DFT results

## non-defective Si-O bond near the SiO2-on-4H-SiC interface (polar faces), 1.7 Å into the amorphous SiO2 from interface 1, the Si face, (0001), of 4H-SiC against SiO2, total charge 0, reaction: among the atoms of Si-O + HF, a step that breaks F-H and forms Si-F and O-H
RPBE results
remark: one path at one site in one model; not checked against measurements
energy change from the isolated neutral site and gaseous HF to the initial state: 1.01 eV
E_FS − E(site⁰) − E(HF, gas): 1.74 eV